Compound  Symmetry  System  Functional  Remark  Result
tetragonal Ta  P42/mnm, no. 136  Be on a lattice site (Be_Ta), the lowest of the inequivalent sites  PBEsol on r2SCAN geometries  not checked against measurements  Be defect formation energy (reference: elemental bulk Be) 0.37 eV
Janus monolayer SnSiTe2 of SnS type with Si–Te in the top sublayer and Sn–Te in the bottom sublayer  -  in a form that is relaxed from a start with the two planes slid opposite ways, and the metals close together between the chalcogens, on the polar form's lattice  r²SCAN  not checked against measurements; the gap closes away from the polar form, so it's sensitive to the k-mesh  relative energy (polar phase set to zero) -325.07 meV per 4-atom cell
a-InGaZnO4 model prepared by cooling at 3 K/ps  -  Zn atom (with a share of the trapped electrons; neighbours O at 2.00, 2.05 and 2.08 Å; nearest metal Ga at 2.42 Å; 2.46 Å from the defect) at interstitial H (charge -1; as a hydroxyl; nearest metals Zn at 2.5 Å, In at 2.6 Å, In at 2.7 Å, In at 2.7 Å and In at 2.7 Å)  r²SCAN  such values missed their lab check; a learned potential made the glass; metals trap two of the electrons, and in HSE06 such forms are almost never as stable as charge +1; includes a lasting rearrangement of the glass  C_Q(⁶⁷Zn) 19.5 MHz; EFG asymmetry parameter η 0.54
amorphous In-Zn oxide (In:Zn = 1:3)  -  O atom (bonded to 4 Zn; 2.61 Å from the defect) at an O vacancy with one H 2.5 Å away (charge -1; as H on metal; the missing O was bonded to 1 In and 3 Zn; the metals nearest to the vacant site are Zn at 1.5 Å, Zn at 1.7 Å, In at 2.1 Å, Zn at 2.1 Å and Zn at 3.1 Å)  LAK on r2SCAN geometries  such values missed their lab check; a learned potential made the glass; it may ionize in a larger cell; metals trap two of the electrons, and in HSE06 such forms are almost never as stable as charge +1  oxygen-17 quadrupolar coupling C_Q 1.59 MHz
Nb4N3  I4/mmm  interstitial Mg  optB86b-vdW on r2SCAN geometries  not checked against measurements  Mg defect formation energy (reference: elemental bulk Mg) 6.59 eV
MoO2Cl2 on unpassivated Si(111) (2×2) with adatoms and rest atoms  -  coverage 0.65 per nm², intact  rev-vdW-DF2//r2SCAN+rVV10  the same calculation in r2SCAN+rVV10 missed its lab check; not fully relaxed; at best metastable, as a reacted form is lower in r2SCAN+rVV10  adsorption energy (negative if bound) -2.26 eV
bare GaAs(110)  -  surface As atom (bonded to 3 Ga, and to Al of the adsorbate; 0.2 Å below the adsorbate-free surface's top heavy atom) beside intact adsorbed AlEt3, coverage 0.74 per nm²  r2SCAN on r2SCAN+rVV10 geometries  partly dissociated, with a bond stretched by over 18%  Q_Bader of As (ground state) -1.01 e; net Bader charge of the core-ionized arsenic atom, core-hole charge included -0.96 e
W(110) with half a monolayer of O adsorbed at three-fold hollows in a (2×1) pattern  -  surface W atom (bonded to H, O and 10 W, and to S of the adsorbate; 1.1 Å below the adsorbate-free surface's top heavy atom) beside the adsorbed product of the step H2S → SH* + H* (H2S dissociates at a bond to H), coverage 0.88 per nm²  r2SCAN+rVV10  the product may have lower forms  bond distance R(W–H) 2.05 Å; bond distance R(W–O) 2.13 Å; shortest W-W bond distance 2.69 Å; largest bond length d(W–W) 3.26 Å; distance from surface W to the bonded S atom of the adsorbate 2.51 Å
a-Ga-Zn-O (cation ratio Ga:Zn = 5:1)  -  O atom (bonded to 3 Ga at 1.84 to 1.92 Å), defect-free, quenched sample 8  r²SCAN  such values missed their lab check; a learned potential made the glass  oxygen-17 quadrupolar coupling C_Q 5.16 MHz; EFG asymmetry parameter η 0.44
zinc blende AlN with In on 12.5% of the cation sites and Y on 12.5% of the cation sites  -  stress-free, one quasi-random Al36In6Y6N48 cell  r2SCAN+rVV10  -  mean atomic charge of Al from Bader analysis 2.48 e; mean atomic charge of Y from Bader analysis 1.96 e; mean atomic charge of In from Bader analysis 1.48 e; mean atomic charge of N from Bader analysis -2.29 e
bare θ-TaN(0001), ending in Ta  -  C atom (in C2H6Si; bonded to 3 H and Si) of reacted SiMe3Cl (split into C2H6Si (on Ta), CH3 (on Ta) and Cl (on Ta)), coverage 1.12 per nm²  RPBE ΔSCF on r2SCAN+rVV10 geometries  not checked against measurements; the surface is metastable, as it has a lower form; other products may be lower  C 1s CLS (reference: C bonded to 3 H and Si in gaseous SiMe3Cl, adsorbate-free surface WF added) -1.06 eV
aqueous cleavage of the Si-C bond of SiF3-C6H5 (a cluster model of a low-k film, as made or after a plasma) by OH⁻  -  3 further explicit waters, etchant at 1 mol/L, associative path  ωB97M-V/SMD//B3LYP-D4  this method missed its lab check; no saddle was found, so a constrained structure stands in for it  E_el(TS1) − E_el(separated reactants) for Si–O bond formation with H transfer -27.1 kJ/mol
amorphous phase of In-Ga-Zn-O with 1:3:2 cation stoichiometry  -  Ga atom (bonded to 4 O; 2.88 Å from the defect) at interstitial H (charge +1; as a hydroxyl; nearest metals Ga at 2.4 Å, In at 2.5 Å, In at 2.5 Å, Zn at 2.7 Å and Ga at 2.9 Å)  r²SCAN  not checked against measurements; a learned potential made the glass; without the cell's charged background, about 0.2 eV higher per unit of positive charge; with the core hole its sign may differ  ΔE_B(Ga 1s, initial state) with respect to the pristine-film Ga average -0.07 eV; initial-state ΔBE(Ga 1s) vs. the same atom without the defect 0.14 eV
a-Ga-Zn-O (cation ratio Ga:Zn = 1:2)  -  Ga atom (with a share of the trapped electrons; neighbours O at 1.90, 1.94 and 1.97 Å; nearest metal Zn at 2.40 Å; 1.92 Å from the defect) at an O vacancy holding one H (charge -1; as H on metal; the missing O was bonded to 2 Ga and 1 Zn; nearest metals Zn at 1.8 Å, Ga at 1.9 Å, Ga at 2.1 Å, Zn at 2.7 Å and Ga at 3.4 Å)  r²SCAN  such values missed their lab check; a learned potential made the glass; metals trap two of the electrons, and in HSE06 such forms are almost never as stable as charge +1  C_Q (e²qQ/h) of ⁷¹Ga -27.4 MHz; EFG asymmetry parameter η 0.26
gaseous MoCl5(OH)  -  name: pentachloro(hydroxo)molybdenum  G0W0@ωB97X-D3(BJ)//ωB97X-D3(BJ)  not checked against measurements  vertical ionization energy from occupied level 13 (counted from the HOMO, degenerate levels as one) 15.4 eV; vertical ionization energy from occupied level 14 (counted from the HOMO, degenerate levels as one) 19.0 eV; vertical ionization energy from occupied level 15 (counted from the HOMO, degenerate levels as one) 24.7 eV; vertical ionization energy from occupied level 16 (counted from the HOMO, degenerate levels as one) 25.1 eV; vertical ionization energy from occupied level 17 (counted from the HOMO, degenerate levels as one) 25.6 eV; vertical ionization energy from occupied level 18 (counted from the HOMO, degenerate levels as one) 32.0 eV
Ca/Nb-codoped HfO2 in the antipolar Pbca phase, 3.12 cation% Ca and 6.25 cation% Nb  -  stress-free, one quasi-random Hf29Nb2CaO64 cell  GGA-PBEsol  not checked against measurements  energy above the polar orthorhombic phase (Pca2_1) -16.7 meV per formula unit
amorphous phase of In-Ga-Zn-O with 1:4:1 cation stoichiometry  -  Ga atom (bonded to 4 O; 3.38 Å from the defect) at an O vacancy with one H 2.5 Å away (charge +1; as H on metal; the missing O was bonded to 3 Ga; the metals nearest to the vacant site are Ga at 1.8 Å, Ga at 2.2 Å, Ga at 2.3 Å, Zn at 2.8 Å and Ga at 3.1 Å)  LAK on r2SCAN geometries  such values missed their lab check; a learned potential made the glass  C_Q (e²qQ/h) of ⁷¹Ga -13.5 MHz
MgO  Fm-3m  Al on Mg's site next to Ti on Mg's site, charge +1, spin 1, about C2v symmetry, nucleus: O with 5 Mg at 2.05 to 2.11 Å and 1 Ti at 2.17 Å, 2.17 Å from the atom with the most spin, mean of 2 alike  HSE  -  a_iso(¹⁷O) 1.02 MHz; electron–nuclear dipolar coupling constant T for ¹⁷O (A∥ = A_iso + 2T) -1.57 MHz; eQV_zz/h at the ¹⁷O nucleus 0.29 MHz; EFG asymmetry parameter η 0.59; atomic spin population (Voronoi partitioning) 0.047 electrons; p-orbital spin population in the atom's PAW sphere 0.012 electrons
clean monoclinic HfO2(-111) surface  -  one impact of a neutral 25 eV Cl atom, incident along the normal, aimed at a point 0.1 Å from the highest Hf atom, on a line that passes 1.69 Å from O at the top and 0.10 Å from Hf 0.9 Å below the top, slab at 0 K, depths below the host's highest atom, negative above it  r2SCAN molecular dynamics  the total energy wasn't well conserved; one trajectory, not a mean  substrate kinetic energy E_k at 515.3 fs 4.80 eV
TaC  Fm-3m  in shear on (111) along [11-2], other stresses relaxed  r²SCAN  past the first instability in r2SCAN  strain normal to the shear plane at 35% shear strain 10.2 %; strain normal to the shear plane at 38.5% shear strain 11.8 %; strain normal to the shear plane at 42% shear strain 13.8 %; strain normal to the shear plane at 45.5% shear strain 16.1 %; strain normal to the shear plane at 49% shear strain 18.4 %; strain normal to the shear plane at 52.5% shear strain 21.4 %
P21/c monoclinic phase of Hf0.25Zr0.75O2 with Ga dopants at 6.25% of cation sites and charge-neutralizing O vacancies at 1.56% of sites  -  stress-free, one quasi-random Zr23Hf7Ga2O63 cell  GGA-PBEsol  not checked against measurements  energy above the polar orthorhombic phase (Pca2_1) -48.7 meV per formula unit
glassy GeS2  -  reaction Ge-S + HBr → Ge-Br + H-S of one molecule with one Ge-S bond, at one 2.21 Å bond picked for a low transition state, with the attacked Ge bonded to 4 S, and the leaving S to 2 Ge at an angle of 99° to the bond  transition-state theory on r2SCAN+rVV10  not checked against measurements; a learned potential made the glass; the attacked bond doesn't fully break; no tunnelling or back reaction  log10 of the frequency factor in s⁻¹ at 25 °C, zero-point term included 12.6; log₁₀ of the elementary-step rate constant in s⁻¹ once the molecule has reached the bond, at 400 °C 9.1; base-10 logarithm of the per-bond reaction rate in s⁻¹ under equilibrium with the gas phase (p = 1 bar, T = 400 °C) 5.2; log10 of the frequency factor in s⁻¹ at 400 °C, zero-point term included 12.5; log₁₀ of the elementary-step rate constant in s⁻¹ once the molecule has reached the bond, at 900 °C 10.5; base-10 logarithm of the per-bond reaction rate in s⁻¹ under equilibrium with the gas phase (p = 1 bar, T = 900 °C) 5.5
amorphous In-Ga-Zn oxide (In:Ga:Zn = 5:1:3)  -  Ga atom (bonded to 4 O; 2.49 Å from the defect) at interstitial H (charge +1; as a hydroxyl; nearest metals Ga at 2.5 Å, In at 2.6 Å, In at 2.6 Å, In at 2.9 Å and In at 3.1 Å)  HSE06 on r2SCAN geometries  such values missed their lab check; a learned potential made the glass; the sign means little, as η is near 1  C_Q (e²qQ/h) of ⁷¹Ga -20.4 MHz
hydroxylated (101) face of α-cristobalite SiO2 with 4.9 OH nm⁻² present as single silanols  -  band of the Si-O stretch of OH bonded to Si (mixed with the bend of OH bonded to Si; motion of the slab's own bonds; 9 modes per cell) at the reacting site before the step O-H* + Hf(OiPr)4 → O-Hf(OiPr)3* + iPrOH, 1.6 nm² cell  GGA-PBEsol  not checked against measurements  surface-normal component of the infrared intensity per cell 580 km/mol